formula  symmetry  functional  result
rock-salt LaTe  Fm-3m  r2SCAN  G 23 GPa; Young's modulus 62 GPa
cubic CrN  -  r2SCAN+rVV10  net magnetization 0.00 μB/atom